| formula | case | method | remark | reaction energy ΔE for taking up the ligand [eV] |
|---|---|---|---|---|
| F-terminated m-HfO2(-111) (18.3 F nm⁻²) | reaction Hf* + F* + Hacac(g) → Hf(acac)* + HF(g) at a top Hf atom (originally bonded to already come out onto the surface, 6.3 Å from its site, and has 6 F), in a rebuilt form of the surface, 1.31 nm² cell | ωB97M-V//r2SCAN+rVV10 | not checked against measurements; the surface has many rebuilt forms, and lower ones may exist; the surface is metastable, as it has a lower form | -1.08 |
| F-terminated α-Al2O3(0001) (15.3 F/nm²) | reaction Al* + DME(g) → Al(DME)* (DME = 1,2-dimethoxyethane) at a top Al atom (originally bonded to 3 O and 3 F), 1.37 nm² cell | HSE06-D3(BJ)//r2SCAN+rVV10 | not checked against measurements; a state may be metastable | 0.36 |
| amorphous AlF3 | reaction AlI* + F* + HI(g) → AlI2* + HF(g) at a top Al atom (originally bonded to 5 F), 1.39 nm² cell | RPBE//r2SCAN+rVV10 | not checked against measurements; one site of one small amorphous model | 0.73 |
| F-terminated m-HfO2(-111) (18.3 F nm⁻²) | reaction HfH* + F* + H2(g) → HfH2* + HF(g) at a top Hf atom (originally bonded to already come out onto the surface, 6.3 Å from its site, and has 6 F), in a rebuilt form of the surface, 1.31 nm² cell | RPBE//r2SCAN+rVV10 | not checked against measurements; the surface has many rebuilt forms, and lower ones may exist; the surface is metastable, as it has a lower form | 1.56 |
| HfF4(100) with an extra HfF4 formula unit | reaction Hf(CH3)* + F* + Al(CH3)3(g) → Hf(CH3)2* + AlF(CH3)2(g) at the added Hf atom (originally bonded to 6 F), 1.52 nm² cell | rev-vdW-DF2//r2SCAN+rVV10 | not checked against measurements | 0.43 |
| HfF4(100) with one added HfF4 unit | reaction Hf* + F* + SiI4(g) → HfI* + SiFI3(g) at the added Hf atom (originally bonded to 6 F), 1.52 nm² cell | ωB97M-V//r2SCAN+rVV10 | not checked against measurements | -0.20 |
| fluorinated β-Ga2O3(010) with 11.6 F/nm² | reaction Ga(acac)2* + F* + Sn(acac)2(g) → Ga(acac)3* + SnF(acac)(g) at a top Ga atom (originally bonded to 3 F and 2 O), 1.37 nm² cell | rev-vdW-DF2//r2SCAN+rVV10 | not checked against measurements; a state may be metastable; crowded by its periodic images; the surface is metastable, as it has a lower form | 0.48 |